DFT results

formula  space group  system  functional  remark  result
RuAl  Pm-3m  random distribution of aluminum vacancies, 11.8 defects per 100 lattice sites, i.e. 24% of the Al sublattice  DFT-PBEsol  -  typical Al–Al NN distance 2.80 Å; typical dNN(Al→Ru) 2.50 Å; typical Ru–Ru NN distance 2.64 Å
ScAl  Pm-3m  scandium atoms randomly occupying aluminum lattice sites, 6.1 defects per 100 lattice sites, i.e. 12% of the Al sublattice  DFT-PBEsol  -  typical Al–Al NN distance 3.30 Å; typical dNN(Al→Sc) 2.88 Å; typical Sc–Sc NN distance 3.05 Å
W  Im-3m  aluminum atoms randomly occupying tungsten lattice sites, 6.0 for every 100 atomic sites of the perfect crystal  DFT-PBEsol  -  typical Al–Al NN distance 3.23 Å; typical dNN(Al→W) 2.72 Å; typical W–W NN distance 2.69 Å
LiAl  Fd-3m  random distribution of aluminum vacancies, 6.2 defects per 100 lattice sites, i.e. 12% of the Al sublattice  DFT-PBEsol  many defects may have changed form on relaxing  typical Al–Al NN distance 2.68 Å; typical dNN(Al→Li) 2.71 Å; typical Li–Li NN distance 2.68 Å
HfN  Fm-3m  aluminum atoms randomly occupying hafnium lattice sites, 5.8 defects per 100 lattice sites, i.e. 12% of the Hf sublattice  DFT-PBEsol  -  typical Al–Al NN distance 3.07 Å; typical dNN(Al→Hf) 3.11 Å; typical dNN(Al→N) 2.08 Å; typical Hf–Hf NN distance 3.13 Å; typical dNN(Hf→N) 2.22 Å; typical N–N NN distance 3.04 Å